First-principles data

* Ta2Ni4AlGe5 (space group I4/mmm, #139): r²SCAN (remark: doubtful: the cell and its end members may not have kept one structure) energy of mixing from TaNi2Al3 and TaNi2Ge3 in the P4/mmm structure -19.89 meV/atom